First-principles data

- BaFe2F8 (#97): PBE+U cell volume per atom 16.3 Å3/atom
- Zn2SnSiO6 (#146): DFT-PBEsol calculated band gap Eg 2.02 eV